DFT results

| formula | symmetry | functional | theoretical band gap [eV] |
|---|---|---|---|
| monoclinic MgCd2ZnTe4 | Cm | GLLB-SC | 1.88 |